DFT results

A Zn atom (bonded to 5 O; 3.91 Å from the defect) at an O vacancy holding one H (charge +1; as H on metal; the missing O was bonded to 2 In and 1 Ga; nearest metals Ga at 1.8 Å, In at 2.2 Å, In at 3.0 Å, Ga at 3.7 Å and Ga at 3.7 Å) in amorphous InGaZnO4 was studied in LAK on r2SCAN geometries (remark: such values missed their lab check; a learned potential made the glass), where its electric quadrupole interaction constant C_Q(⁶⁷Zn) equals 15.3 MHz.